Calculated properties

Calculations on Fe3Co [Cmmm] (+1.6% uniaxial strain along [100]) with MACE-MPA-0 (machine-learned potential) yield an energy relative to the unstrained cell of 1.502 meV/atom and a uniaxial stress, positive in tension of 2.523 GPa.